Zr2TiS2Se4 (space group P3m1), biaxially strained by +2% in the (0001) plane, cell otherwise fixed by rVV10 => strain energy per atom 7.460 meV per atom, mean in-plane stress σ_∥ (positive = tensile) 2.467 GPa
CdHfO3 (space group R-3), lattice parameters set to CaHfO3 values by DFT-PBEsol (remark: doubtful) => direction-averaged hole mass m_h (harmonic mean) 1.899 m0
BaNa6As (space group R-3m) by DFT (LDA) => computed band gap 0.0 eV
VTaMnGe (space group F-43m) by SOGGA => lowest ω_opt(Γ) (< 0 if imaginary) 163.6 1/cm